Computed values

formula & space group & functional & E$_f$ [eV per atom] \\
\hline
Na4BaO3 & P3m1 & r2SCAN & -1.6 \\